First-principles data

hafnium adatom on copper (110); r2SCAN+rVV10; minimum adatom–Cu distance at the TS of the lowest-barrier hop 2.45 Å; height above the topmost atom of the clean surface at the saddle point of the lowest-barrier hop 1.13 Å; net Bader charge at the saddle point of the lowest-energy hopping path 1.23 e; magnitude of the adatom's Hirshfeld spin moment at the transition state of the lowest-barrier hop 0.00 Bohr magnetons